First-principles data

NiSiO3 (space group C2/c) was studied in PET-OMat-S (machine-learned potential), where its volume equals 11.1 Å³ per atom.